Compound  Functional  Electronic dielectric constant  Static dielectric constant
amorphous Sb27Se73  r²SCAN+rVV10  9.35  17.0